DFT results

Formula & Symmetry & System & Theory & Remark & Result & experiment \\
\hline
MgTiAuLi & F-43m & - & HSE06 hybrid DFT & - & computed smallest direct gap 0.989 eV & - \\
Mo2ZrN & Cmmm & - & HISS & without LO-TO splitting & highest zone-center phonon frequency 570 cm⁻¹ & - \\
Mo2CuAl9 & P312 & - & r2SCAN meta-GGA & doubtful & resistivity from phonons at 300 K (in the basal plane) 246.4 μΩ cm; resistivity from phonons at 300 K (along c) 213.0 μΩ cm; electron-phonon coupling constant λ 2.743; electrons' mean free path at 300 K 2.273 nm & - \\
15R-SiC & R3m & at 10 GPa & r2SCAN+D3(BJ)-ATM & - & computed band gap 2.33 eV & SiC (15R, R3m) at ambient pressure: band gap 3.02 eV (0 K) \\
Ba4In2AlGaO10 & Imm2 & - & rMS-RPBEl & - & energy of mixing from Ba2InGaO5 and Ba2InAlO5 in the Ima2 structure 0.162 meV/atom & - \\
Al4NP2As & Pmm2 & +0.5% uniaxial strain along [001] & DFT (PBEsol) & - & volume 17.9 Å³ per atom & - \\
Pt7Ni2 & P-31m & - & PBEsol+SOC & - & density of states within about 0.2 eV of the Fermi level 1.653 states/eV per atom; largest spin moment on one atom 0.765 μB; largest orbital moment on one atom, in size 0.123 μB & - \\
Nb2Ti3Mn & R-3m & - & HSEsol & without LO-TO splitting & highest zone-center phonon frequency 341 cm⁻¹ & - \\